GaTaO4 (space group I41md) by r2SCAN -> B/G 2.14, P-wave velocity VP 6.87 km s⁻¹, transverse sound velocity 3.69 km s⁻¹, average sound speed v_avg 4.12 km s⁻¹, θD 554 K, κL,min 1.6 W/m·K
rock-salt OSr by r2SCAN -> B/G 1.56, P-wave velocity VP 5.89 km s⁻¹, transverse sound velocity 3.46 km s⁻¹, average sound speed v_avg 3.83 km s⁻¹, θD 442 K, κL,min 1.1 W/m·K [experiment: longitudinal speed of sound = 5.674 km/s (300 K, Hill average of single-crystal elastic constants), transverse speed of sound = 3.49 km/s (240 K, Hill average of single-crystal elastic constants), Debye temperature = 438.1 K (rock salt, 298 K, from elastic constants, Hill average of single-crystal elastic constants, ultrasonic pulse)]
intermetallic V3Ga (space group Cmcm) by r2SCAN (remark: metallic, and in good metals electrons carry most of the heat) -> B/G 1.83, P-wave velocity VP 6.34 km s⁻¹, transverse sound velocity 3.56 km s⁻¹, average sound speed v_avg 3.96 km s⁻¹, θD 495 K, κL,min 1.3 W/m·K [experiment: V3Ga (A15, Pm-3n): Debye temperature = 310 K (calorimetric)]
C2H2CuN3 (space group P-1) by r2SCAN+rVV10 -> B/G 3.09, P-wave velocity VP 4.52 km s⁻¹, transverse sound velocity 2.15 km s⁻¹, average sound speed v_avg 2.42 km s⁻¹, θD 334 K, κL,min 1.1 W/m·K
Ti2Zn2Al (space group Cmmm) by r2SCAN (remark: metallic, and in good metals electrons carry most of the heat) -> B/G 1.58, P-wave velocity VP 6.26 km s⁻¹, transverse sound velocity 3.66 km s⁻¹, average sound speed v_avg 4.06 km s⁻¹, θD 486 K, κL,min 1.2 W/m·K
nickel cobalt selenide (Ni2CoSe4) (space group C2/m) by r2SCAN (remark: metallic, and in good metals electrons carry most of the heat) -> B/G 2.08, P-wave velocity VP 4.45 km s⁻¹, transverse sound velocity 2.41 km s⁻¹, average sound speed v_avg 2.69 km s⁻¹, θD 313 K, κL,min 0.79 W/m·K
Al2FePdPt2Ti2 (space group P-4m2) by r2SCAN (remark: metallic, and in good metals electrons carry most of the heat) -> B/G 3.17, P-wave velocity VP 5.12 km s⁻¹, transverse sound velocity 2.42 km s⁻¹, average sound speed v_avg 2.72 km s⁻¹, θD 332 K, κL,min 0.93 W/m·K
sodium scandium chloride (NaScCl4) (space group Pbcn) by r2SCAN+rVV10 -> B/G 2.12, P-wave velocity VP 4.07 km s⁻¹, transverse sound velocity 2.19 km s⁻¹, average sound speed v_avg 2.45 km s⁻¹, θD 250 K, κL,min 0.55 W/m·K
intermetallic ScPdIn2 (space group I4/mmm) by r2SCAN (remark: metallic, and in good metals electrons carry most of the heat) -> B/G 2.97, P-wave velocity VP 3.94 km s⁻¹, transverse sound velocity 1.90 km s⁻¹, average sound speed v_avg 2.14 km s⁻¹, θD 234 K, κL,min 0.58 W/m·K
B6Ba2CdO12 (space group R-3) by r2SCAN -> B/G 2.38, P-wave velocity VP 4.84 km s⁻¹, transverse sound velocity 2.51 km s⁻¹, average sound speed v_avg 2.81 km s⁻¹, θD 364 K, κL,min 1.0 W/m·K
copper chromium sulfide (Cu2CrS4) (space group I-42m) by r2SCAN+rVV10 -> B/G 1.59, P-wave velocity VP 4.12 km s⁻¹, transverse sound velocity 2.41 km s⁻¹, average sound speed v_avg 2.67 km s⁻¹, θD 297 K, κL,min 0.69 W/m·K
intermetallic NbVNi (space group Amm2) by r2SCAN (remark: metallic, and in good metals electrons carry most of the heat) -> B/G 2.47, P-wave velocity VP 6.29 km s⁻¹, transverse sound velocity 3.23 km s⁻¹, average sound speed v_avg 3.61 km s⁻¹, θD 448 K, κL,min 1.2 W/m·K
strontium rhenium oxide (Sr7Re4O19) (space group C2/m) by r2SCAN -> B/G 1.94, P-wave velocity VP 5.28 km s⁻¹, transverse sound velocity 2.92 km s⁻¹, average sound speed v_avg 3.25 km s⁻¹, θD 411 K, κL,min 1.1 W/m·K
Sc4GeSbTe2 (space group P2/m) by r2SCAN (remark: metallic, and in good metals electrons carry most of the heat) -> B/G 1.58, P-wave velocity VP 4.92 km s⁻¹, transverse sound velocity 2.88 km s⁻¹, average sound speed v_avg 3.19 km s⁻¹, θD 327 K, κL,min 0.70 W/m·K
strontium indium phosphide (Sr3In2P4) (space group Pnnm) by r2SCAN+rVV10 -> B/G 1.54, P-wave velocity VP 4.64 km s⁻¹, transverse sound velocity 2.74 km s⁻¹, average sound speed v_avg 3.04 km s⁻¹, θD 303 K, κL,min 0.63 W/m·K
potassium palladium arsenide (K2PdAs2) (space group Cmcm) by r2SCAN+rVV10 -> B/G 1.87, P-wave velocity VP 3.29 km s⁻¹, transverse sound velocity 1.84 km s⁻¹, average sound speed v_avg 2.05 km s⁻¹, θD 202 K, κL,min 0.43 W/m·K
calcium chromium tantalum oxide (Ca2CrTaO6) (space group P21/m) by r2SCAN+U -> B/G 1.72, P-wave velocity VP 7.39 km s⁻¹, transverse sound velocity 4.22 km s⁻¹, average sound speed v_avg 4.69 km s⁻¹, θD 618 K, κL,min 1.7 W/m·K
intermetallic YMg2Au4Zn (space group R-3m) by r2SCAN (remark: metallic, and in good metals electrons carry most of the heat) -> B/G 3.66, P-wave velocity VP 3.40 km s⁻¹, transverse sound velocity 1.52 km s⁻¹, average sound speed v_avg 1.72 km s⁻¹, θD 192 K, κL,min 0.51 W/m·K
Br3Cl4CsW3 (space group P-31c) by r2SCAN+U+rVV10 -> B/G 2.23, P-wave velocity VP 2.08 km s⁻¹, transverse sound velocity 1.10 km s⁻¹, average sound speed v_avg 1.23 km s⁻¹, θD 119 K, κL,min 0.25 W/m·K
tantalum germanide (Ta2Ge) (space group Pnma) by r2SCAN (remark: metallic, and in good metals electrons carry most of the heat) -> B/G 1.94, P-wave velocity VP 4.98 km s⁻¹, transverse sound velocity 2.75 km s⁻¹, average sound speed v_avg 3.07 km s⁻¹, θD 356 K, κL,min 0.89 W/m·K
La3Ir4Ge4 (space group Immm) by r2SCAN (remark: metallic, and in good metals electrons carry most of the heat) -> B/G 2.56, P-wave velocity VP 4.33 km s⁻¹, transverse sound velocity 2.20 km s⁻¹, average sound speed v_avg 2.46 km s⁻¹, θD 268 K, κL,min 0.65 W/m·K
HfZr2N4 (space group Cmcm) by r2SCAN -> B/G 2.01, P-wave velocity VP 6.98 km s⁻¹, transverse sound velocity 3.82 km s⁻¹, average sound speed v_avg 4.26 km s⁻¹, θD 552 K, κL,min 1.5 W/m·K
intermetallic La2YBi2 (space group P4/mbm) by r2SCAN+rVV10 (remark: metallic, and in good metals electrons carry most of the heat) -> B/G 1.55, P-wave velocity VP 3.56 km s⁻¹, transverse sound velocity 2.10 km s⁻¹, average sound speed v_avg 2.33 km s⁻¹, θD 216 K, κL,min 0.42 W/m·K
C13H13AgN2O2S (space group P-1) by r2SCAN+rVV10 -> B/G 1.96, P-wave velocity VP 3.54 km s⁻¹, transverse sound velocity 1.95 km s⁻¹, average sound speed v_avg 2.18 km s⁻¹, θD 301 K, κL,min 0.90 W/m·K